| Compound | Symmetry | Theory | Computed band gap Eg [eV] | experiment |
|---|---|---|---|---|
| ZnIn2Se4 | Fd-3m | LDA | 0.00 | ZnIn2Se4 (defect chalcopyrite, I-4): band gap = 1.82 eV (298 K) |